HSE06 hybrid DFT gives BaSrO2 in P4/mmm an atomic volume of 19.3 Å3/atom.
r2SCAN meta-GGA gives InGa6P7 in I-4m2, tetragonal (-1% biaxial strain parallel to (110)) an atomic volume of 20.7 Å3/atom.
DFT-LDA gives LuCo in Cmcm, orthorhombic an avg. Fermi velocity vF of 1.765 10⁵ m/s.
PET-OMAD-S (machine-learned potential) predicts that ZrPt2In in Fm-3m, cubic has an atomic volume of 17.7 Å3/atom.